amorphous In-Ga oxide (In:Ga = 1:1), O atom (bonded to 1 In and 2 Ga; 2.78 Å from the defect) at interstitial H (charge -1; as H on metal; nearest metals Ga at 1.6 Å, In at 1.9 Å, Ga at 2.7 Å, In at 2.9 Å and Ga at 3.0 Å) by HSE06 on r2SCAN geometries (remark: such values missed their lab check; a learned potential made the glass; usually not the lowest form at this charge) → ¹⁷O quadrupole coupling constant (C_Q) 5.25 MHz
MoO₂Cl₂ on B/Mo(110) at an B precoverage of 23.2 atoms/nm², surface cell area 1.12 nm² by rev-vdW-DF2 (remark: this method missed its lab check on clean surfaces; it may split as it lands) → E_ads − E_ads(clean surface), positive if weaker 3.16 eV
gas-phase dissociative ionization e⁻ + BHMe2 → BMe2 + H⁺ + 2 e⁻ by CCSD(T)//ωB97X-D3(BJ) (remark: not checked against measurements) → thermochemical onset at 0 K 18.02 eV
adlayer of Me-amd on Ni-terminated δ-Ni2Si(100) (axes b < a < c), 1.57 nm² cell, Me-amd: N,N'-dimethylacetamidinate by optB88-vdW//rev-vdW-DF2 (remark: not checked against measurements; the surface itself rearranges; a forced packing, past saturation) → integral formation energy per adsorbate at 4.5 nm⁻² coverage, vs. CH₄(g), NH₃(g) and H₂(g) 3.78 eV, integral formation energy per adsorbate at 5.1 nm⁻² coverage, vs. CH₄(g), NH₃(g) and H₂(g) 4.47 eV
the reaction CHCHCHCHCH* → CHCHCH* + C2H2* on Ni/Si-terminated NiSi(111) by optB88-vdW//rev-vdW-DF2 (remark: not checked against measurements) → ΔE of reaction with adsorbates at infinite separation -0.62 eV
TiN(100) (clean surface), reaction Ru(EtCp)(dmpd) → Ru(dmpd)* + EtCp* (Ru(EtCp)(dmpd) = (2,4-dimethylpentadienyl)(ethylcyclopentadienyl)ruthenium) at a full inhibitor layer of trimethoxy(propyl)silane (bound by Si(nPr)(OMe)3 → SiC5H13O2* + CH3O*; 1.7 per nm²), cell footprint 1.78 nm², gas pressure set to 10 Pa by transition-state theory on rev-vdW-DF2//r2SCAN+rVV10 (remark: not checked against measurements; a product has no bond to the surface, and might desorb; a spectator ligand has slipped on or left its metal; from a constrained structure, not a true saddle; its electronic state is in doubt; the product can fall back, so it assumes a further step that takes 1 s; with estimated vibrations) → log10 of the net turnover frequency in s⁻¹ at 150 °C, neglecting competing reactions -35.9, log10 of the net turnover frequency in s⁻¹ at 250 °C, neglecting competing reactions -29.3, log10 of the net turnover frequency in s⁻¹ at 350 °C, neglecting competing reactions -25.7
elementary step RhF₄* → RhF₃* + F* on the Si-terminated (011) surface of MnP-type RhSi (axes b < a < c) by rev-vdW-DF2 (remark: this method missed its lab check; the saddle is mainly another motion than the bond's breaking; further bonds break past the saddle) → forward barrier E_a,fwd, referenced to the adsorbed reactant 0.04 eV
HF* + * → F* + H* on Si/Ti-terminated Ti₅Si₃(0001), with * a surface site by harmonic transition-state theory on optB88-vdW//rev-vdW-DF2 (remark: the same calculation in rev-vdW-DF2 missed its lab check on barriers; the program warned about an electronic state) → decadic logarithm of the forward rate coefficient in s⁻¹ at 200 °C 13.0, decadic logarithm of the forward rate coefficient in s⁻¹ at 300 °C 13.1, decadic logarithm of the forward rate coefficient in s⁻¹ at 400 °C 13.1, base-10 logarithm of the per-site reverse rate constant in s⁻¹ at 300 °C and unit coverages -16.3, log10 of the probability of reaction per surface impingement from the gas at 300 °C 0.0